## Ba2MgIrO6 (P-3m1)
r²SCAN results
density ρ: 7.21 g/cm^3
E_hull (compound itself excluded from the hull): 15 meV per atom
cohesive energy per atom: 5.29 eV atom⁻¹

## SrFe2SiO5 (C2/c)
r2SCAN+U results
average volume per atom: 15.4 Å^3/atom

## CoSbO3 (P21/c)
r2SCAN+U+rVV10 results
density ρ: 6.28 g/cm^3
E_hull (compound itself excluded from the hull): 67 meV per atom

## SnSi2O5 (Pna21)
r2SCAN+rVV10 results
net magnetization: 0.00 μB/atom

## YCu2Si (Pmmn)
r²SCAN results
E_f: -0.53 eV atom⁻¹

## Ta2MoO7 (Cm)
r2SCAN+U results
E_f: -2.79 eV atom⁻¹

## PdB (P21/m)
r²SCAN results
average volume per atom: 11.1 Å^3/atom

## LaPtSi (I41md)
r2SCAN+rVV10 results
net magnetization: 0.00 μB/atom

## Cu3NiO6 (R-3)
r2SCAN+U results
largest site-resolved magnetic moment: 0.85 μ_B
magnetisation μ0M: 0.00 T
absolute spin polarisation at the Fermi level: 0.00 %
lowest energy among non-FM spin configurations, referenced to FM: -117 meV per magnetic atom

## TiVCo (P4/nmm)
r²SCAN results
net magnetization: 0.00 μB/atom

## BaTaO2N (Pmc21), (110) surface
r2SCAN+rVV10 results
surface energy σ: 1.28 J m-2

## YNiO3 (P1)
r²SCAN results
density ρ: 5.35 g/cm^3
cohesive energy per atom: 5.85 eV atom⁻¹